DFT results

1. C10H15CuN3O4 (space group P-1): r²SCAN+rVV10 field gradient Vzz (Cu) -16.0 ×10²¹ V/m², field gradient's asymmetry (Cu) 0.01, quadrupole coupling size (Cu) 85.1 MHz, highest NQR line (Cu) 42.6 MHz
2. Eu(OH)$_{2}$Cl (space group P2$_{1}$/m): r²SCAN field gradient Vzz (Cl) -2.53 ×10²¹ V/m², field gradient's asymmetry (Cl) 0.94, quadrupole coupling size (Cl) 5.00 MHz, highest NQR line (Cl) 2.85 MHz
3. La6Mg23Te (space group Fm-3m): r²SCAN field gradient Vzz (La) 2.63 ×10²¹ V/m², field gradient's asymmetry (La) 0.00, quadrupole coupling size (La) 13.1 MHz, highest NQR line (La) 2.81 MHz, field gradient Vzz (Te) 0.00 ×10²¹ V/m²
4. La$_{2}$CoPd (space group Amm2): r²SCAN field gradient Vzz (Pd) -8.30 ×10²¹ V/m², field gradient's asymmetry (Pd) 0.23, quadrupole coupling size (Pd) 132 MHz, highest NQR line (Pd) 39.3 MHz, field gradient Vzz (Co) 4.42 ×10²¹ V/m², field gradient's asymmetry (Co) 0.20
5. PrZn2Al2 (space group I4/mmm): r²SCAN field gradient Vzz (Zn) 0.05 ×10²¹ V/m², field gradient's asymmetry (Zn) 0.00, quadrupole coupling size (Zn) 0.140 MHz, highest NQR line (Zn) 0.042 MHz, field gradient Vzz (Al) -1.68 ×10²¹ V/m², field gradient's asymmetry (Al) 0.00
6. YAg$_{2}$Al$_{5}$ (space group Immm): r²SCAN field gradient Vzz (Y) 5.85 ×10²¹ V/m², field gradient's asymmetry (Y) 0.38, field gradient Vzz (Ag) 1.48 ×10²¹ V/m², field gradient's asymmetry (Ag) 0.07
7. LaAg$_{3}$Ga$_{3}$ (space group P2$_{1}$/m): r²SCAN field gradient Vzz (La) 3.62 ×10²¹ V/m², field gradient's asymmetry (La) 0.71, quadrupole coupling size (La) 18.0 MHz, highest NQR line (La) 3.66 MHz
8. CaIrPdSn$_{2}$ (space group P4/nmm): r²SCAN field gradient Vzz (Ca) 1.07 ×10²¹ V/m², field gradient's asymmetry (Ca) 0.00, quadrupole coupling size (Ca) 1.06 MHz, highest NQR line (Ca) 0.227 MHz, field gradient Vzz (Pd) 6.46 ×10²¹ V/m², field gradient's asymmetry (Pd) 0.00
9. Mg$_{2}$Pt$_{3}$Zn$_{2}$ (space group C2/m): r²SCAN field gradient Vzz (Mg) 1.72 ×10²¹ V/m², field gradient's asymmetry (Mg) 0.04, quadrupole coupling size (Mg) 8.29 MHz, highest NQR line (Mg) 2.49 MHz, field gradient Vzz (Zn) -5.23 ×10²¹ V/m², field gradient's asymmetry (Zn) 0.10
10. Ag$_{2}$HgGeSe$_{4}$ (space group I$\bar{4}$2m): r²SCAN+rVV10 field gradient Vzz (Se) 28.0 ×10²¹ V/m², field gradient's asymmetry (Se) 0.70
11. Ca$_{2}$Pd$_{3}$Cu (space group R$\bar{3}$m): r²SCAN field gradient Vzz (Ca) -0.24 ×10²¹ V/m², field gradient's asymmetry (Ca) 0.00, quadrupole coupling size (Ca) 0.235 MHz, highest NQR line (Ca) 0.050 MHz, field gradient Vzz (Pd) -12.4 ×10²¹ V/m², field gradient's asymmetry (Pd) 0.48
12. ScCrIr$_{2}$Sb$_{2}$ (space group Pmn2$_{1}$): r²SCAN field gradient Vzz (Sc) 0.51 ×10²¹ V/m², field gradient's asymmetry (Sc) 0.62, quadrupole coupling size (Sc) 2.71 MHz, highest NQR line (Sc) 0.558 MHz, field gradient Vzz (Cr) -0.32 ×10²¹ V/m², field gradient's asymmetry (Cr) 0.80
13. AgMgGaSe$_{3}$ (space group Cm): r²SCAN+rVV10 field gradient Vzz (Ga) -5.02 ×10²¹ V/m², field gradient's asymmetry (Ga) 0.27, quadrupole coupling size (Ga) 20.8 MHz, highest NQR line (Ga) 10.5 MHz
14. Ba2Au6SiBi (space group R-3m): r²SCAN field gradient Vzz (Bi) 70.5 ×10²¹ V/m², field gradient's asymmetry (Bi) 0.00, quadrupole coupling size (Bi) 720 MHz, highest NQR line (Bi) 120 MHz
15. Y$_{2}$Ni$_{2}$Au (space group P4/mbm): r²SCAN field gradient Vzz (Y) 3.64 ×10²¹ V/m², field gradient's asymmetry (Y) 0.75, field gradient Vzz (Ni) 6.13 ×10²¹ V/m², field gradient's asymmetry (Ni) 0.10, quadrupole coupling size (Ni) 24.0 MHz, highest NQR line (Ni) 12.0 MHz
16. HfMoO6Sn (space group P4_2nm): r²SCAN field gradient Vzz (Mo) -16.2 ×10²¹ V/m², field gradient's asymmetry (Mo) 0.77, quadrupole coupling size (Mo) 8.63 MHz, highest NQR line (Mo) 2.37 MHz
17. KAgSeO$_{4}$ (space group P31c): r²SCAN field gradient Vzz (K) -2.02 ×10²¹ V/m², field gradient's asymmetry (K) 0.00, quadrupole coupling size (K) 2.95 MHz, highest NQR line (K) 1.47 MHz, field gradient Vzz (Ag) 9.13 ×10²¹ V/m², field gradient's asymmetry (Ag) 0.00
18. Li2SrPbI6 (space group R3): r²SCAN+rVV10 field gradient Vzz (Sr) 1.26 ×10²¹ V/m², field gradient's asymmetry (Sr) 0.00, quadrupole coupling size (Sr) 9.28 MHz, highest NQR line (Sr) 1.55 MHz, field gradient Vzz (Pb) 2.36 ×10²¹ V/m², field gradient's asymmetry (Pb) 0.00
19. YTa$_{4}$C$_{4}$ (space group I4/m): r²SCAN field gradient Vzz (Y) 13.6 ×10²¹ V/m², field gradient's asymmetry (Y) 0.00, field gradient Vzz (Ta) 18.0 ×10²¹ V/m², field gradient's asymmetry (Ta) 0.63, quadrupole coupling size (Ta) 1383 MHz, highest NQR line (Ta) 284 MHz
20. příbramite (CuSbSe$_{2}$): r²SCAN+rVV10 field gradient Vzz (Cu) -0.58 ×10²¹ V/m², field gradient's asymmetry (Cu) 0.34, quadrupole coupling size (Cu) 3.10 MHz, highest NQR line (Cu) 1.58 MHz, field gradient Vzz (Sb) -20.4 ×10²¹ V/m², field gradient's asymmetry (Sb) 0.13
21. Mg$_{3}$Rh$_{2}$Cu (space group Cmmm): r²SCAN field gradient Vzz (Rh) -0.67 ×10²¹ V/m², field gradient's asymmetry (Rh) 0.52, field gradient Vzz (Cu) 4.91 ×10²¹ V/m², field gradient's asymmetry (Cu) 0.08, quadrupole coupling size (Cu) 26.1 MHz, highest NQR line (Cu) 13.1 MHz
22. Cd(SO$_{2}$)$_{2}$(AsF$_{6}$)$_{2}$ (space group Fdd2): r²SCAN field gradient Vzz (S) -17.2 ×10²¹ V/m², field gradient's asymmetry (S) 0.59, quadrupole coupling size (S) 28.8 MHz, highest NQR line (S) 15.2 MHz
23. SrZnGa$_{2}$Al (space group I$\bar{4}$m2): r²SCAN field gradient Vzz (Al) -1.85 ×10²¹ V/m², field gradient's asymmetry (Al) 0.00, quadrupole coupling size (Al) 6.56 MHz, highest NQR line (Al) 1.97 MHz
24. La$_{2}$CuZn$_{4}$Ga$_{3}$ (space group P$\bar{4}$m2): r²SCAN field gradient Vzz (La) 6.00 ×10²¹ V/m², field gradient's asymmetry (La) 0.50, quadrupole coupling size (La) 29.9 MHz, highest NQR line (La) 6.23 MHz, field gradient Vzz (Cu) -0.37 ×10²¹ V/m², field gradient's asymmetry (Cu) 0.00